Relaxed structures from a DFT study of Ti on Al's site at the threading edge (a-type) dislocation in AlN (P63mc)

They can include metastable forms and reference structures, such as a clean host or a free molecule. Learned potentials proposed many of the starting structures, and made any amorphous part.

The defect in the dipole's cell (Al339N340Ti, net moment 1 μB), relaxed in r2SCAN:
680
Lattice="26.4386 0 -0.0002 1.6211 26.9622 -0.0001 0 0 9.9566" pbc="T T T"
Al 20.307 21.905 0.011
Al 24.002 21.869 0
N 8.98 9.06 1.822
N 22.188 16.238 1.84
N 20.881 19.095 1.812
N 23.498 19.082 1.815
N 18.92 0.201 1.902
N 22.188 0.175 1.901
N 15.619 0.347 1.902
N 25.487 0.269 1.9
N 2.372 0.426 1.898
N 12.297 0.542 1.902
N 5.698 0.591 1.9
N 8.997 0.651 1.902
N 20.569 2.83 1.896
N 23.808 2.844 1.896
N 0.643 2.944 1.897
N 17.325 2.902 1.898
N 3.96 3.106 1.899
N 14.033 3.061 1.9
N 7.324 3.304 1.902
N 10.68 3.28 1.902
N 19.007 5.521 1.893
N 22.189 5.487 1.891
N 25.38 5.533 1.893
N 15.804 5.634 1.898
N 2.168 5.657 1.898
N 12.528 5.842 1.906
N 5.465 5.872 1.906
N 8.983 6.245 1.932
N 20.658 8.19 1.882
N 23.724 8.192 1.882
N 17.613 8.283 1.883
N 26.777 8.29 1.883
N 3.334 8.478 1.88
N 14.625 8.462 1.881
N 11.75 8.736 1.858
N 6.204 8.764 1.856
N 22.191 10.886 1.872
N 19.209 10.954 1.874
N 25.175 10.953 1.873
N 1.68 11.142 1.877
N 16.269 11.139 1.877
N 4.584 11.388 1.871
N 13.367 11.373 1.873
N 7.483 11.627 1.858
N 10.476 11.62 1.859
N 20.715 13.609 1.861
N 23.664 13.604 1.861
N 17.804 13.813 1.873
N 26.579 13.806 1.871
N 3.05 14.043 1.875
N 14.896 14.042 1.876
N 5.981 14.247 1.871
N 11.971 14.243 1.872
N 8.978 14.315 1.87
N 25.056 16.449 1.861
N 19.323 16.466 1.863
N 1.512 16.704 1.875
N 16.428 16.715 1.877
N 4.46 16.892 1.877
N 13.486 16.896 1.878
N 7.463 16.989 1.877
N 10.487 16.99 1.877
N 18.061 19.373 1.877
N 26.309 19.352 1.874
N 2.842 19.523 1.881
N 15.093 19.541 1.882
N 5.892 19.635 1.883
N 12.053 19.646 1.883
N 8.975 19.678 1.883
N 20.282 21.872 1.893
N 24.055 21.851 1.893
N 17.001 22.093 1.9
N 27.351 22.054 1.898
N 4.164 22.213 1.893
N 13.77 22.248 1.894
N 7.377 22.307 1.892
N 10.572 22.321 1.892
N 22.17 24.448 1.91
N 18.828 24.599 1.906
N 25.514 24.555 1.904
N 2.408 24.723 1.898
N 15.507 24.795 1.9
N 5.71 24.878 1.897
N 12.23 24.931 1.898
N 8.977 24.959 1.897
Ti 22.18 20.741 2.26
Al 22.187 17.977 2.447
Al 18.935 2.011 2.476
Al 22.189 1.983 2.476
Al 25.463 2.067 2.477
Al 2.331 2.22 2.477
Al 15.651 2.151 2.477
Al 5.67 2.396 2.477
Al 12.326 2.35 2.477
Al 8.998 2.468 2.477
Al 20.59 4.629 2.477
Al 23.793 4.642 2.477
Al 0.58 4.737 2.478
Al 17.382 4.702 2.478
Al 3.855 4.896 2.481
Al 14.13 4.857 2.481
Al 7.224 5.1 2.498
Al 10.789 5.073 2.503
Al 19.105 7.318 2.48
Al 22.191 7.283 2.478
Al 25.282 7.328 2.48
Al 1.909 7.449 2.482
Al 16.05 7.429 2.482
Al 4.902 7.637 2.484
Al 13.061 7.613 2.485
Al 7.717 7.942 2.493
Al 10.228 7.918 2.49
Al 20.681 9.98 2.477
Al 23.701 9.982 2.477
Al 17.684 10.079 2.478
Al 26.703 10.084 2.478
Al 3.215 10.277 2.477
Al 14.738 10.263 2.478
Al 6.113 10.538 2.474
Al 11.839 10.517 2.474
Al 8.978 10.76 2.473
Al 19.208 12.737 2.474
Al 22.189 12.663 2.471
Al 25.173 12.735 2.473
Al 1.665 12.938 2.475
Al 16.282 12.937 2.475
Al 4.576 13.175 2.475
Al 13.373 13.165 2.475
Al 7.495 13.378 2.477
Al 10.458 13.372 2.477
Al 20.701 15.373 2.467
Al 23.673 15.367 2.466
Al 17.806 15.605 2.472
Al 26.574 15.595 2.471
Al 3.041 15.836 2.475
Al 14.903 15.837 2.476
Al 5.986 16.021 2.478
Al 11.963 16.019 2.478
Al 8.976 16.086 2.478
Al 24.969 18.23 2.46
Al 19.405 18.252 2.462
Al 1.41 18.497 2.475
Al 16.524 18.511 2.476
Al 4.398 18.676 2.476
Al 13.544 18.683 2.477
Al 7.444 18.77 2.476
Al 10.505 18.772 2.477
Al 18.577 21.118 2.462
Al 25.768 21.09 2.457
Al 2.59 21.295 2.47
Al 15.335 21.318 2.471
Al 5.797 21.417 2.473
Al 12.149 21.43 2.474
Al 8.977 21.463 2.474
Al 23.878 23.64 2.467
Al 20.457 23.661 2.469
Al 27.226 23.837 2.472
Al 17.119 23.882 2.473
Al 4.094 23.999 2.474
Al 13.836 24.039 2.475
Al 7.359 24.097 2.474
Al 10.595 24.112 2.475
Al 22.171 26.281 2.473
Al 18.864 26.405 2.476
Al 25.477 26.357 2.476
Al 2.364 26.515 2.476
Al 15.543 26.596 2.475
Al 5.686 26.673 2.475
Al 12.247 26.734 2.475
Al 8.978 26.76 2.475
N 7.687 7.847 4.344
N 10.261 7.83 4.344
N 8.977 10.73 4.33
N 20.689 15.344 4.342
N 23.684 15.338 4.341
N 22.185 17.915 4.306
N 19.416 18.231 4.344
N 24.962 18.205 4.341
N 18.933 2.031 4.388
N 22.19 2.003 4.387
N 25.464 2.09 4.386
N 2.333 2.248 4.387
N 15.649 2.173 4.389
N 5.673 2.423 4.392
N 12.32 2.376 4.393
N 8.997 2.492 4.393
N 20.592 4.641 4.381
N 17.385 4.715 4.383
N 23.792 4.656 4.381
N 0.576 4.754 4.382
N 3.85 4.916 4.387
N 14.134 4.874 4.388
N 7.235 5.129 4.395
N 10.768 5.107 4.395
N 19.11 7.315 4.372
N 22.191 7.283 4.372
N 25.278 7.327 4.371
N 1.894 7.44 4.37
N 16.064 7.419 4.371
N 4.869 7.611 4.364
N 13.092 7.586 4.365
N 20.678 9.97 4.365
N 23.703 9.972 4.364
N 17.678 10.063 4.366
N 26.709 10.07 4.365
N 14.733 10.242 4.367
N 3.22 10.256 4.366
N 6.117 10.509 4.355
N 11.834 10.487 4.357
N 22.188 12.648 4.356
N 19.195 12.717 4.359
N 25.185 12.716 4.358
N 1.679 12.917 4.364
N 16.268 12.916 4.365
N 13.359 13.142 4.364
N 4.589 13.154 4.363
N 7.502 13.358 4.353
N 10.45 13.352 4.354
N 17.797 15.586 4.36
N 26.584 15.575 4.358
N 3.05 15.818 4.366
N 14.894 15.818 4.367
N 5.992 16.008 4.364
N 11.956 16.005 4.365
N 8.975 16.075 4.363
N 1.399 18.483 4.368
N 16.536 18.496 4.37
N 4.393 18.671 4.372
N 13.549 18.675 4.373
N 7.443 18.769 4.372
N 10.507 18.769 4.372
N 18.624 21.122 4.405
N 25.72 21.095 4.403
N 2.572 21.306 4.388
N 15.354 21.325 4.389
N 5.791 21.429 4.382
N 12.156 21.438 4.383
N 8.977 21.473 4.381
N 20.479 23.683 4.394
N 23.853 23.662 4.393
N 17.124 23.903 4.391
N 27.218 23.861 4.389
N 4.093 24.023 4.387
N 7.36 24.117 4.385
N 10.596 24.13 4.385
N 13.838 24.058 4.387
N 22.17 26.308 4.391
N 18.863 26.424 4.393
N 25.475 26.377 4.391
N 2.365 26.544 4.388
N 15.539 26.621 4.391
N 5.689 26.701 4.388
N 8.979 26.784 4.388
N 12.245 26.756 4.389
N 22.175 20.753 4.504
Al 12.539 5.848 4.941
Al 5.449 5.881 4.94
Al 8.978 6.302 4.863
Al 8.979 9.001 4.942
Al 22.188 16.208 4.95
Al 18.917 0.228 4.965
Al 22.191 0.202 4.965
Al 25.489 0.295 4.965
Al 15.616 0.372 4.965
Al 2.374 0.456 4.965
Al 5.699 0.616 4.963
Al 12.294 0.565 4.963
Al 8.996 0.672 4.962
Al 20.57 2.85 4.964
Al 17.324 2.923 4.963
Al 23.81 2.866 4.963
Al 0.643 2.968 4.963
Al 3.959 3.132 4.96
Al 14.032 3.084 4.961
Al 7.324 3.329 4.954
Al 10.678 3.308 4.954
Al 19.012 5.531 4.962
Al 22.19 5.498 4.962
Al 25.376 5.545 4.961
Al 15.813 5.643 4.958
Al 2.157 5.669 4.957
Al 20.659 8.188 4.964
Al 23.724 8.191 4.964
Al 17.616 8.276 4.965
Al 26.774 8.284 4.964
Al 14.631 8.446 4.965
Al 3.327 8.463 4.965
Al 6.208 8.728 4.956
Al 11.747 8.7 4.957
Al 19.202 10.941 4.965
Al 22.19 10.876 4.964
Al 25.182 10.94 4.965
Al 1.69 11.124 4.964
Al 16.259 11.12 4.965
Al 13.355 11.35 4.963
Al 4.596 11.364 4.963
Al 7.493 11.598 4.962
Al 10.464 11.59 4.962
Al 20.707 13.591 4.962
Al 23.671 13.586 4.962
Al 17.792 13.794 4.963
Al 26.591 13.787 4.962
Al 3.064 14.022 4.964
Al 14.881 14.019 4.965
Al 5.993 14.227 4.965
Al 11.958 14.223 4.966
Al 8.977 14.299 4.964
Al 19.326 16.446 4.957
Al 25.053 16.427 4.957
Al 1.515 16.685 4.966
Al 16.425 16.694 4.966
Al 4.465 16.877 4.968
Al 13.48 16.88 4.969
Al 7.465 16.979 4.968
Al 10.485 16.98 4.968
Al 23.449 19.03 4.981
Al 20.938 19.055 4.981
Al 18.099 19.348 4.972
Al 26.271 19.326 4.971
Al 2.824 19.514 4.972
Al 15.111 19.53 4.973
Al 5.887 19.634 4.97
Al 12.059 19.642 4.97
Al 8.975 19.678 4.969
Al 20.379 21.892 5.009
Al 23.95 21.869 5.003
Al 17.025 22.107 4.974
Al 27.326 22.071 4.973
Al 4.156 22.229 4.969
Al 7.376 22.32 4.967
Al 10.575 22.332 4.967
Al 13.779 22.259 4.969
Al 22.169 24.491 4.965
Al 18.831 24.614 4.969
Al 25.508 24.571 4.968
Al 2.406 24.749 4.967
Al 15.507 24.815 4.967
Al 5.711 24.901 4.966
Al 12.23 24.949 4.965
Al 8.978 24.978 4.965
N 11.75 8.736 6.837
N 6.204 8.764 6.834
N 8.98 9.06 6.8
N 22.191 10.886 6.85
N 4.584 11.388 6.85
N 7.483 11.627 6.836
N 10.476 11.62 6.837
N 20.715 13.608 6.839
N 23.665 13.603 6.839
N 26.578 13.807 6.85
N 5.981 14.247 6.849
N 8.978 14.315 6.848
N 22.189 16.229 6.807
N 19.33 16.471 6.84
N 25.05 16.453 6.837
N 20.903 19.132 6.838
N 23.482 19.116 6.834
N 26.304 19.35 6.848
N 18.92 0.204 6.88
N 22.188 0.177 6.879
N 15.621 0.345 6.88
N 25.485 0.266 6.878
N 2.371 0.425 6.877
N 12.298 0.541 6.88
N 5.698 0.59 6.878
N 8.997 0.651 6.88
N 20.569 2.831 6.874
N 23.809 2.845 6.874
N 0.642 2.943 6.875
N 17.325 2.903 6.876
N 3.96 3.106 6.877
N 14.034 3.061 6.878
N 7.324 3.304 6.881
N 10.68 3.28 6.881
N 19.007 5.521 6.871
N 22.189 5.487 6.869
N 25.38 5.533 6.871
N 15.803 5.634 6.876
N 2.168 5.657 6.876
N 12.528 5.841 6.884
N 5.464 5.872 6.885
N 8.983 6.245 6.91
N 20.658 8.19 6.86
N 23.724 8.192 6.86
N 17.613 8.284 6.861
N 26.777 8.29 6.861
N 3.334 8.478 6.858
N 14.625 8.462 6.859
N 19.209 10.954 6.852
N 25.175 10.953 6.851
N 1.68 11.143 6.855
N 16.269 11.14 6.856
N 13.367 11.374 6.851
N 17.805 13.816 6.851
N 3.049 14.044 6.853
N 14.896 14.042 6.855
N 11.971 14.244 6.85
N 1.51 16.706 6.854
N 16.431 16.717 6.855
N 4.459 16.892 6.855
N 13.487 16.897 6.856
N 7.463 16.989 6.855
N 10.488 16.99 6.856
N 18.068 19.373 6.851
N 2.839 19.523 6.859
N 15.097 19.541 6.86
N 5.891 19.635 6.861
N 12.054 19.646 6.862
N 8.975 19.678 6.862
N 23.949 21.836 6.899
N 20.385 21.858 6.902
N 17.02 22.09 6.879
N 27.332 22.051 6.877
N 4.16 22.212 6.872
N 13.775 22.247 6.873
N 7.377 22.307 6.87
N 10.573 22.32 6.87
N 22.17 24.466 6.884
N 25.502 24.543 6.883
N 18.839 24.589 6.884
N 2.404 24.72 6.877
N 15.511 24.792 6.879
N 5.709 24.877 6.875
N 12.231 24.93 6.876
N 8.977 24.959 6.875
Al 22.198 20.658 7.335
Al 22.189 12.662 7.449
Al 20.702 15.371 7.445
Al 23.673 15.365 7.445
Al 17.81 15.609 7.45
Al 26.571 15.597 7.449
Al 22.187 17.956 7.418
Al 24.964 18.234 7.438
Al 19.413 18.258 7.438
Al 18.61 21.113 7.426
Al 25.739 21.083 7.426
Al 2.582 21.295 7.446
Al 15.344 21.317 7.447
Al 23.852 23.638 7.449
Al 20.481 23.658 7.448
Al 18.935 2.012 7.455
Al 22.189 1.984 7.454
Al 15.652 2.15 7.455
Al 25.462 2.066 7.455
Al 2.331 2.219 7.455
Al 12.327 2.35 7.455
Al 5.669 2.396 7.455
Al 8.998 2.468 7.455
Al 20.59 4.63 7.455
Al 23.793 4.642 7.455
Al 0.58 4.737 7.457
Al 17.382 4.702 7.456
Al 3.855 4.895 7.459
Al 14.13 4.856 7.459
Al 7.223 5.1 7.476
Al 10.789 5.072 7.481
Al 19.105 7.318 7.458
Al 22.191 7.283 7.457
Al 25.282 7.328 7.458
Al 1.909 7.449 7.461
Al 16.05 7.429 7.461
Al 4.902 7.637 7.463
Al 13.061 7.613 7.463
Al 7.717 7.942 7.471
Al 10.228 7.918 7.468
Al 20.681 9.98 7.455
Al 23.701 9.982 7.455
Al 17.684 10.079 7.457
Al 26.703 10.084 7.456
Al 3.215 10.277 7.456
Al 14.738 10.264 7.456
Al 6.113 10.538 7.453
Al 11.839 10.517 7.452
Al 8.978 10.76 7.451
Al 19.208 12.737 7.452
Al 25.173 12.734 7.452
Al 1.664 12.939 7.453
Al 16.283 12.939 7.453
Al 4.575 13.175 7.453
Al 13.373 13.165 7.453
Al 7.495 13.378 7.456
Al 10.459 13.373 7.456
Al 3.039 15.837 7.454
Al 14.905 15.838 7.454
Al 5.985 16.022 7.456
Al 11.964 16.02 7.456
Al 8.976 16.086 7.456
Al 1.406 18.499 7.453
Al 16.53 18.513 7.454
Al 4.396 18.677 7.454
Al 13.547 18.683 7.455
Al 7.444 18.771 7.455
Al 10.506 18.772 7.455
Al 5.795 21.417 7.451
Al 12.151 21.43 7.452
Al 8.977 21.463 7.452
Al 27.219 23.835 7.451
Al 17.126 23.88 7.451
Al 4.093 23.998 7.452
Al 13.838 24.038 7.453
Al 7.359 24.096 7.453
Al 10.596 24.112 7.453
Al 22.171 26.288 7.453
Al 18.867 26.4 7.452
Al 25.473 26.351 7.452
Al 2.362 26.513 7.454
Al 15.544 26.594 7.453
Al 5.685 26.672 7.453
Al 12.248 26.733 7.453
Al 8.978 26.76 7.453
N 19.11 7.315 9.35
N 22.191 7.283 9.35
N 25.278 7.327 9.349
N 1.894 7.44 9.348
N 16.064 7.418 9.349
N 4.869 7.611 9.342
N 13.092 7.586 9.343
N 7.687 7.847 9.322
N 10.261 7.83 9.323
N 20.678 9.97 9.343
N 23.703 9.972 9.343
N 17.678 10.062 9.344
N 26.709 10.069 9.344
N 14.733 10.242 9.345
N 3.22 10.256 9.344
N 6.117 10.508 9.333
N 11.834 10.487 9.335
N 8.977 10.73 9.309
N 22.188 12.646 9.334
N 19.194 12.715 9.337
N 25.186 12.714 9.336
N 1.679 12.917 9.342
N 16.268 12.915 9.343
N 13.359 13.142 9.342
N 4.589 13.153 9.341
N 7.502 13.358 9.332
N 10.45 13.352 9.332
N 20.688 15.34 9.321
N 23.684 15.334 9.321
N 17.795 15.583 9.337
N 26.585 15.573 9.335
N 3.05 15.818 9.344
N 14.893 15.818 9.345
N 5.992 16.008 9.342
N 11.956 16.005 9.343
N 8.975 16.075 9.341
N 22.186 17.891 9.269
N 19.402 18.22 9.314
N 24.973 18.196 9.312
N 1.401 18.483 9.347
N 16.533 18.496 9.348
N 18.933 2.031 9.366
N 22.19 2.003 9.365
N 25.464 2.091 9.364
N 2.333 2.248 9.365
N 15.649 2.174 9.367
N 5.673 2.423 9.37
N 12.32 2.376 9.371
N 8.997 2.492 9.371
N 20.592 4.641 9.359
N 17.385 4.714 9.362
N 23.792 4.656 9.359
N 0.576 4.754 9.36
N 3.85 4.916 9.365
N 14.133 4.875 9.366
N 7.235 5.129 9.373
N 10.768 5.107 9.373
N 4.394 18.671 9.35
N 13.548 18.675 9.351
N 7.443 18.768 9.35
N 10.506 18.769 9.351
N 22.208 20.704 9.44
N 18.609 21.117 9.365
N 25.733 21.09 9.364
N 2.574 21.306 9.364
N 15.351 21.325 9.365
N 5.792 21.429 9.36
N 12.155 21.438 9.36
N 8.977 21.473 9.359
N 20.475 23.689 9.374
N 23.855 23.664 9.374
N 17.123 23.904 9.37
N 27.219 23.861 9.368
N 4.093 24.023 9.365
N 7.36 24.117 9.363
N 10.596 24.13 9.363
N 13.837 24.058 9.365
N 22.17 26.305 9.374
N 18.862 26.427 9.369
N 25.476 26.378 9.368
N 2.365 26.544 9.366
N 15.539 26.621 9.369
N 5.689 26.701 9.367
N 8.979 26.784 9.367
N 12.245 26.757 9.367
Al 8.978 6.302 9.841
Al 18.917 0.227 9.943
Al 22.191 0.201 9.943
Al 25.489 0.296 9.942
Al 15.615 0.373 9.942
Al 2.374 0.456 9.943
Al 5.7 0.616 9.941
Al 12.293 0.566 9.941
Al 8.996 0.672 9.94
Al 20.57 2.85 9.942
Al 17.324 2.923 9.941
Al 23.81 2.866 9.942
Al 0.643 2.968 9.941
Al 3.959 3.132 9.939
Al 14.032 3.085 9.939
Al 7.324 3.329 9.933
Al 10.678 3.308 9.932
Al 19.012 5.531 9.94
Al 22.19 5.498 9.941
Al 25.376 5.545 9.939
Al 15.813 5.643 9.936
Al 2.157 5.669 9.935
Al 12.539 5.848 9.919
Al 5.449 5.881 9.918
Al 20.659 8.188 9.942
Al 23.724 8.19 9.942
Al 17.616 8.276 9.943
Al 26.774 8.284 9.943
Al 14.631 8.446 9.943
Al 3.327 8.463 9.943
Al 6.208 8.728 9.935
Al 11.747 8.7 9.935
Al 8.979 9.001 9.921
Al 19.201 10.94 9.943
Al 22.19 10.875 9.943
Al 25.182 10.939 9.943
Al 1.69 11.124 9.942
Al 16.259 11.119 9.943
Al 13.355 11.35 9.942
Al 4.596 11.364 9.941
Al 7.493 11.598 9.94
Al 10.464 11.59 9.94
Al 20.707 13.588 9.941
Al 23.672 13.583 9.941
Al 17.791 13.792 9.941
Al 26.592 13.785 9.94
Al 3.064 14.022 9.942
Al 14.881 14.019 9.943
Al 5.994 14.227 9.944
Al 11.958 14.223 9.944
Al 8.977 14.299 9.942
Al 22.188 16.2 9.938
Al 19.323 16.44 9.937
Al 25.056 16.423 9.937
Al 1.515 16.684 9.943
Al 16.424 16.694 9.944
Al 4.465 16.877 9.946
Al 13.48 16.88 9.947
Al 7.465 16.979 9.946
Al 10.485 16.98 9.946
Al 20.933 19.027 9.928
Al 23.451 19.013 9.931
Al 5.887 19.634 9.948
Al 12.058 19.642 9.948
Al 8.975 19.678 9.947
Al 17.015 22.107 9.949
Al 27.333 22.07 9.948
Al 4.157 22.229 9.946
Al 7.376 22.32 9.945
Al 10.574 22.332 9.945
Al 13.777 22.26 9.946
Al 22.169 24.484 9.948
Al 18.826 24.622 9.947
Al 25.511 24.575 9.947
Al 2.408 24.75 9.945
Al 15.506 24.816 9.945
Al 5.711 24.901 9.944
Al 12.229 24.95 9.943
Al 8.978 24.978 9.943
Al 18.097 19.344 9.952
Al 26.272 19.323 9.95
Al 2.826 19.514 9.95
Al 15.109 19.53 9.95
